Simulation summary

[PBE+D3(BJ)] AlScB₁₀N₁₂ (space group Imm2): mean atomic volume = 9.5 Å^3/atom